Calculated properties

Hf₂SbW [P4/mmm] | GGA-PBEsol (remark: without LO-TO splitting) | highest-frequency Γ mode without LO–TO splitting: 176 cm⁻¹